DFT results

Formula & Symmetry & Functional & Result \\
\hline
Ag5Zn2In2 & P-1, no. 2 & r2SCAN meta-GGA & nearest neighbours (Ag–Zn) 2.70 Å; nearest neighbours (Ag–In) 2.88 Å \\
La2AuAl7 & P4mm, no. 99 & r2SCAN meta-GGA & nearest neighbours (Au–Al) 2.50 Å; nearest neighbours (Al–Al) 2.55 Å; nearest neighbours (La–Al) 3.27 Å \\
Ti2Pt2GaSb & I-42d & r2SCAN meta-GGA & nearest neighbours (Ti–Pt) 2.56 Å; nearest neighbours (Pt–Ga) 2.60 Å; nearest neighbours (Pt–Sb) 2.67 Å \\
BiTeBr & P63mc, no. 186 & r²SCAN+rVV10 & nearest neighbours (Bi–Te) 3.02 Å; nearest neighbours (Bi–Br) 3.10 Å \\
HfGa7 & Fm-3m & r2SCAN meta-GGA & nearest neighbours (Ga–Ga) 2.91 Å; nearest neighbours (Hf–Ga) 2.91 Å \\
C20H20Cl4CuN14 & P-1 & r²SCAN+rVV10 & nearest neighbours (N–H) 1.02 Å; nearest neighbours (C–H) 1.08 Å; nearest neighbours (C–N) 1.15 Å; nearest neighbours (N–N) 1.30 Å; nearest neighbours (C–Cl) 1.71 Å; nearest neighbours (Cu–N) 1.98 Å \\
MgZr3N & Pm-3m, no. 221 & r2SCAN meta-GGA & nearest neighbours (Zr–N) 2.26 Å; nearest neighbours (Mg–Zr) 3.19 Å \\
K2Ac2Ti3O10 & I4/mmm, no. 139 & r2SCAN meta-GGA & nearest neighbours (Ti–O) 1.73 Å; nearest neighbours (Ac–O) 2.62 Å; nearest neighbours (K–O) 2.75 Å \\
Cu6I5Cl & P3m1, no. 156 & r²SCAN+rVV10 & nearest neighbours (Cu–Cl) 2.29 Å; nearest neighbours (Cu–I) 2.57 Å \\
La3Pd2Sn7 & Cmmm, no. 65 & r2SCAN meta-GGA & nearest neighbours (Pd–Sn) 2.60 Å; nearest neighbours (La–Sn) 3.32 Å \\
LiCoScF6 & P-31c, no. 163 & r²SCAN+U & nearest neighbours (Sc–F) 2.02 Å; nearest neighbours (Co–F) 2.05 Å; nearest neighbours (Li–F) 2.12 Å \\
AsN4S4F5 & P21/m, no. 11 & r²SCAN+rVV10 & nearest neighbours (N–S) 1.55 Å; nearest neighbours (As–F) 1.73 Å \\
PbBi2F8 & C2/m & r2SCAN meta-GGA & nearest neighbours (Bi–F) 2.32 Å; nearest neighbours (Pb–F) 2.57 Å \\
CaY(BO3)2 & R-3, no. 148 & r2SCAN meta-GGA & nearest neighbours (B–O) 1.37 Å; nearest neighbours (Y–O) 2.27 Å; nearest neighbours (Ca–O) 2.37 Å \\
Ag4Au2Sn & C2/m & r2SCAN meta-GGA & nearest neighbours (Au–Sn) 2.80 Å; nearest neighbours (Ag–Ag) 2.83 Å \\
Sc5Si2Sb2 & Cmce, no. 64 & r2SCAN meta-GGA & nearest neighbours (Si–Si) 2.70 Å; nearest neighbours (Sc–Si) 2.77 Å; nearest neighbours (Sc–Sb) 2.94 Å \\
SO3 & Ama2, no. 40 & r²SCAN+rVV10 & nearest neighbours (S–O) 1.41 Å \\
ScCuZn & P-6m2, no. 187 & r2SCAN meta-GGA & nearest neighbours (Cu–Zn) 2.46 Å; nearest neighbours (Sc–Cu) 2.90 Å \\
HgRuF6 & P-1, no. 2 & r2SCAN meta-GGA & nearest neighbours (Ru–F) 1.88 Å; nearest neighbours (Hg–F) 2.25 Å \\
SrMnPu2N4 & Cmcm, no. 63 & r2SCAN meta-GGA & nearest neighbours (Mn–N) 1.94 Å; nearest neighbours (Pu–N) 2.28 Å; nearest neighbours (Sr–N) 2.73 Å \\
Li2BaPH & Cmcm, no. 63 & r2SCAN meta-GGA & nearest neighbours (Li–H) 2.04 Å; nearest neighbours (Li–P) 2.57 Å; nearest neighbours (Ba–H) 2.90 Å \\
K2WOCl5 & I4mm & r²SCAN+U+rVV10 & nearest neighbours (W–O) 1.71 Å; nearest neighbours (W–Cl) 2.40 Å; nearest neighbours (K–Cl) 3.36 Å \\
BaCuAgSb2 & P4/nmm, no. 129 & r²SCAN+rVV10 & nearest neighbours (Cu–Sb) 2.61 Å; nearest neighbours (Ag–Sb) 2.85 Å; nearest neighbours (Ba–Sb) 3.56 Å \\
MoNi4Pd3 & I4/mmm, no. 139 & r2SCAN meta-GGA & nearest neighbours (Mo–Ni) 2.55 Å; nearest neighbours (Ni–Pd) 2.55 Å \\
Rb2CrSnCl6 & C2/m, no. 12 & r²SCAN+U+rVV10 & nearest neighbours (Cr–Cl) 2.42 Å; nearest neighbours (Sn–Cl) 2.76 Å; nearest neighbours (Rb–Cl) 3.27 Å \\
C12H11N5O2S & P-1 & r²SCAN+rVV10 & nearest neighbours (H–N) 1.06 Å; nearest neighbours (C–H) 1.08 Å; nearest neighbours (C–N) 1.29 Å; nearest neighbours (N–N) 1.31 Å; nearest neighbours (C–O) 1.35 Å; nearest neighbours (C–C) 1.38 Å \\
CaMg2Au & Cmcm, no. 63 & r2SCAN meta-GGA & nearest neighbours (Mg–Au) 2.81 Å; nearest neighbours (Ca–Au) 3.08 Å \\
AuAsSe & Pca21, no. 29 & r²SCAN+rVV10 & nearest neighbours (As–Se) 2.41 Å; nearest neighbours (Au–As) 2.48 Å \\
Li3VO4·8H2O & Pc & r²SCAN+rVV10 & nearest neighbours (O–H) 0.98 Å; nearest neighbours (V–O) 1.70 Å; nearest neighbours (Li–O) 1.88 Å \\
HfPd5Au6 & Immm & r2SCAN meta-GGA & nearest neighbours (Hf–Pd) 2.79 Å; nearest neighbours (Pd–Au) 2.80 Å \\
RbCaMn2Br8 & P-3, no. 147 & r²SCAN+U+rVV10 & nearest neighbours (Mn–Br) 2.44 Å; nearest neighbours (Ca–Br) 2.86 Å; nearest neighbours (Rb–Br) 3.85 Å \\
Ba3In2I8 & C2/m & r²SCAN+rVV10 & nearest neighbours (In–I) 3.24 Å; nearest neighbours (Ba–I) 3.41 Å \\